Calculations on the initial uptake of tricarbonyl(trimethylenemethane)ruthenium after the inhibitor 3-hexyne (100 Pa; a full layer wherever it stays) on bare W(110) vs. a-SiO2 (4.1 OH/nm²) (precursor pressure of 10 Pa) with transition-state theory on rev-vdW-DF2//r²SCAN+rVV10 (no better than guessing on published processes) (remark: this method missed its lab check on sticking probabilities; first steps on ideal surfaces, not a film's selectivity; one patch of a glass that a learned potential made; the limits are for a further step that takes 1 s or no time; the reference surface relaxed to a lower form; the slab has a lower form; this approach missed its lab check on selectivity; uptake on W(110) is rough) yield a log10 uptake-rate ratio, W(110) over SiO2, at 250 °C (lower bound) of -21.8, a log10 uptake-rate ratio, W(110) over SiO2, at 350 °C (lower bound) of -18.6, an upper limit of log10 of the uptake rate on W(110) over that on SiO2 at 250 °C of -19.5 and an upper limit of log10 of the uptake rate on W(110) over that on SiO2 at 350 °C of -14.5.
With DD-r²SCAN, we obtain for F_N-P_N in hexagonal GaN (lowest formation energy configuration for each q) (remark: its two charges lie on unlike sites or axes; not checked against measurements) a (2+/0) charge transition level above the VBM of 2.51 eV, a dε(+2/0)/dP, referenced to the VBM of -3 meV/GPa and a pressure dependence of the (+2/0) level depth below EC, d(EC − ET)/dP of 41 meV/GPa.
With LAK on r²SCAN geometries, we obtain for a Ga atom (bonded to 4 O at 1.82 to 1.90 Å) in amorphous InGaZnO4 (cooled at 270 K/ps) (defect-free, quenched sample 1) (remark: such values missed their lab check; a learned potential made the glass) a ⁷¹Ga quadrupolar coupling constant C_Q of 15.2 MHz.
Calculations on an O atom (neighbours In at 2.11 Å (which has 3 O), In at 2.19 Å (6 O), In at 2.21 Å (6 O), In at 2.33 Å (6 O); 3.4 Å from the defect) at an O vacancy (charge +1; the missing O was bonded to 3 In and 1 Zn; nearest metals In at 2.2 Å, In at 2.2 Å, Zn at 2.7 Å, In at 2.8 Å and Zn at 3.7 Å) in amorphous indium gallium zinc oxide with an atomic ratio of In:Ga:Zn = 10:1:1 with LAK on r²SCAN geometries (remark: not checked against measurements; a learned potential made the glass; this form is never the stable one in HSE06) yield an isotropic ¹⁷O hyperfine constant a_iso of -37.6 MHz, a smallest-magnitude principal value of the ¹⁷O hyperfine tensor of -27.6 MHz, a ¹⁷O hyperfine principal value (intermediate in magnitude) of -27.9 MHz and a ¹⁷O hyperfine principal value (largest in magnitude) of -57.4 MHz.
With rev-vdW-DF2, we obtain for the C–C scission C2(a) → 2 C(a) on the Ru(0001) slab (remark: this method missed its lab check) a transition-state energy relative to the adsorbed reactant of 1.15 eV.
Calculations on the band of the scissor of CH2 bonded to C and S (one mode per cell) at the reacting site after the step OH* + EtSH → SEt* + H2O on (-111) facet of monoclinic HfO2 hydroxylated to 2.3 terminal and 2.3 bridging OH sites per nm² (1.3 nm² supercell) with r²SCAN+rVV10 (remark: such values missed their lab check in r2SCAN+rVV10; the product may have lower forms) yield a harm. freq. of 1465 1/cm.
Calculations on a Ru atom (bonded to 7 C) of intact adsorbed tricarbonyl(1,3-cyclohexadiene)ruthenium on Mo(110) with half a monolayer of O adsorbed at three-fold hollows in a (2×1) pattern (at a coverage of 0.89/nm²) with r²SCAN ΔSCF on r²SCAN+rVV10 geometries (remark: not checked against measurements; at best metastable, as a reacted form is lower; less sure for a transition metal in a compound) yield a core-level Ru 3d5/2 binding-energy shift (relative to Ru bonded to 7 C in gaseous Ru(chd)(CO)3, after adding the adsorbate-free surface's work function) of -1.62 eV, an initial-state part of the Ru 3d5/2 shift (relative to Ru bonded to 7 C in gaseous Ru(chd)(CO)3, after adding the adsorbate-free surface's work function) of 0.93 eV and a final-state (screening) part of the Ru 3d5/2 shift (relative to Ru bonded to 7 C in gaseous Ru(chd)(CO)3, after adding the adsorbate-free surface's work function) of -2.55 eV.
With ωB97M-V//ωB97X-D3(BJ), we obtain for gas-phase silyl group transfer between SiH3N(CH3)2 and SiHCl3 producing CH3N(CH3)SiH2SiCl3 and H2 (remark: not checked against measurements) an enthalpy of reaction at 298 K of 7.4 kJ mol⁻¹, a ΔG_rxn (100 °C, 1 bar) of 25.4 kJ mol⁻¹, a ΔG_rxn (200 °C, 1 bar) of 30.9 kJ mol⁻¹, a ΔG_rxn (300 °C, 1 bar) of 36.2 kJ mol⁻¹ and a ΔG_rxn (400 °C, 1 bar) of 41.4 kJ mol⁻¹.
Calculations on the aqueous cleavage of the Si-O bond of Si(OH)2F-OSiH3 (a cluster model of SiO2) by acid hydrolysis with H3O⁺ (2 further explicit waters, etchant at 1 mol/L, associative path) with ωB97M-V/SMD//B3LYP-D4 (remark: this method missed its lab check; probably too high, as the hydronium must stay beside the bond) yield a Gibbs free energy barrier at 25 °C (largest rise from the reactants or any preceding minimum) of 78.3 kJ mol⁻¹, a log10 of the Eyring rate constant per bond (s⁻¹) at 25 °C and 1 M etchant of -0.9 and a base-10 logarithm of the second-order rate constant per bond in L/(mol·s) from the Eyring equation at 25 °C and infinite dilution of -0.9.
With LAK on r²SCAN geometries, we obtain for a Zn atom (bonded to 4 O; to 3 O without the defect; 3.50 Å from the defect) at an O vacancy (charge +2; the missing O was bonded to 2 Ga and 1 Zn; nearest metals Ga at 1.9 Å, Ga at 2.0 Å, Zn at 2.2 Å, Zn at 3.1 Å and Ga at 3.2 Å) in amorphous gallium-zinc oxide (1:1 Ga:Zn) (remark: such values missed their lab check; a learned potential made the glass; the sign means little, as η is near 1) an electric quadrupole interaction constant C_Q(⁶⁷Zn) of -31.8 MHz.
Calculations on W_i in TiSi2 (space group Fddd) with RPBE on r²SCAN geometries (remark: not checked against measurements; it pushes an atom of Ti off its site) yield a solution energy of W relative to bulk W of 3.12 eV.
Calculations on Cu_i in bixbyite In2O3 (charge state +1, free-carrier scattering neglected, defect concentration 1 × 10²⁰ cm⁻³, T = 300 K, RTA) with r²SCAN + T-matrix and Boltzmann transport (remark: this method missed its lab check on dopants that give free carriers; the defect's scattering is probably a little low; rough, as an atom is too loosely held to be harmonic) yield a ν at 50% cumulative κL of 2.0 THz and a phonon MFP at 50% thermal conductivity accumulation of 47 nm.